RhNiSi2 (P4mm), Co atom occupying a Ni lattice site, Co doping level: 25% by PBEsol → near-Fermi-level density of states (DOS, window half-width ≈ 0.4 eV) 0.533 states/eV per atom
Fe4Rh4Ni5 (P-1), neutral Ni vacancy (next to 5 Fe, 4 Ni and 3 Rh), 26-atom simulation cell, with respect to the elemental phases by PBEsol → formation energy 1.95 eV